DFT results

| crystal | symmetry | case | theory | remark | distance from As to P (the nearest P) [Å] | stretching force constant between As and P (the nearest P) [eV/Å²] | distance from As to P (the 2nd to 4th nearest P) [Å] | stretching force constant between As and P (the 2nd to 4th nearest P) [eV/Å²] |
|---|---|---|---|---|---|---|---|---|
| cubic InP | F-43m, #216 | substitutional arsenic impurity at the indium site (AsIn), q = +1, 1 unpaired spin | hybrid DFT (HSE06) | from a small supercell, whose images affect the defect strongly | 2.46 | 3.9 | 2.47 | 3.2 |